r2SCAN+rVV10 predicts that orthorhombic hafnium monosilicide (001) on tetragonal niobium dioxide (101) (remark: this method failed a lab check: work of separation) has a work of separation (WoS) of 2.55 J/m².
r2SCAN+rVV10 gives yttrium(0001) deposited on B-terminated scandium diboride (0001) an interfacial cleavage energy of 5.23 J/m², a work of adhesion (capped at twice the metal surface energy) of 2.42 J/m², a wetting angle θ of 0 ° and an interfacial distance of 1.86 Å.
r2SCAN+rVV10 gives hexagonal YGa2(0001) on rhombohedral barium hexafluorotitanate (11-20) (remark: this method failed a lab check: work of separation) a work of separation (WoS) of 1.52 J/m².
r2SCAN+rVV10 predicts that orthorhombic SrSn(010) on cubic YNiBi(110) (remark: this method failed a lab check: work of separation) has a work of separation (WoS) of 1.09 J/m².
r2SCAN+rVV10 predicts that cubic zinc selenide (110) on cubic ceria(110) has a work of separation (WoS) of 1.11 J/m², a minimum distance across the interface d_min of 1.96 Å and a potential step due to the interface dipole of 2.37 eV.
r2SCAN+rVV10 predicts that rhombohedral diyttrium carbide (10-14) on η′-Cu6Sn5(001) has a work of separation (WoS) of 2.16 J/m², a minimum distance across the interface d_min of 2.00 Å and a work function of the film minus that of the substrate of -1.59 eV.
r2SCAN+rVV10 predicts that C2/m CuAl(001) on R3m InSe(0001) (remark: this method failed a lab check: work of separation) has a work of separation (WoS) of 0.72 J/m².
r2SCAN+rVV10 predicts that orthorhombic Ge2ON2(110) on cubic zinc sulfide (110) has a work of separation (WoS) of 0.76 J/m², a minimum distance across the interface d_min of 1.95 Å and a potential step due to the interface dipole of 0.70 eV.